Computed values

exchange reaction W(CH3)6(g) + Zn(C2H5)2(g) → W(C2H5)(CH3)5(g) + Zn(C2H5)(CH3)(g) by PW6B95-D3(BJ)//ωB97X-D3(BJ) (remark: not checked against measurements) -> enthalpy of the singlet transition state for step 2 of 2 relative to the separated reactants at 298 K 1.3 kJ mol⁻¹